Calculated properties

cubic AlLi (Fd3̄m), antisite disorder, long-range atomic order 0.00, ordered limit 1, random limit 0 by DFT (PBEsol) (remark: a cell changed shape, which a film might not allow) → electronic density of states at the Fermi energy, N(E_F) 0.32 states/(eV atom), excess energy per atom over the defect-free crystal 0.077 eV atom⁻¹
cubic AlRu (Pm3̄m), antisite disorder, long-range atomic order 0.00, ordered limit 1, random limit 0 by r²SCAN on PBEsol geometries (remark: run without spin, though such a defect may be magnetic; a cell changed shape, which a film might not allow) → electronic density of states at the Fermi energy, N(E_F) 0.62 states/(eV atom), excess energy per atom over the defect-free crystal 0.360 eV atom⁻¹
TiAl (P4/mmm), antisite disorder, long-range order parameter 0.49, where 1 is ordered and 0 random by LDA on PBEsol geometries → electronic density of states at the Fermi energy, N(E_F) 0.92 states/(eV atom), excess energy per atom over the defect-free crystal 0.117 eV atom⁻¹
cubic TiC (Fm3̄m), randomly placed H atoms on C sites, defect-to-lattice-site ratio 5.8:100, corresponding to 12% of the carbon positions by LDA on PBEsol geometries → electronic density of states at the Fermi energy, N(E_F) 0.25 states/(eV atom)
RhAl (Pm-3m), free-standing 1.83 nm diameter [110] nanowire, 84 atoms per repeat, as Al42Rh42 by RPBE on rescaled r²SCAN geometries → electronic density of states at the Fermi energy, N(E_F) 0.370 states/(eV atom)
Cr3Si (Pm-3n), randomly placed Cr atoms on Si sites, 6.2 per 100 lattice sites, or 25% of the Si sites by DFT (PBEsol) → electronic density of states at the Fermi energy, N(E_F) 0.80 states/(eV atom)
tetragonal NbAl₃ (I4/mmm), randomly placed Al atoms on Nb sites, D0₂₂-type, defect concentration 48% on the niobium sublattice, 12.0 per 100 sites overall by LDA on PBEsol geometries (remark: a cell changed shape, which a film might not allow) → electronic density of states at the Fermi energy, N(E_F) 0.37 states/(eV atom)
cubic Al (Fm3̄m), free-standing 1.27 nm diameter [100] nanowire, 32 atoms per unit cell by r2SCAN meta-GGA → electronic density of states at the Fermi energy, N(E_F) 0.594 states/(eV atom)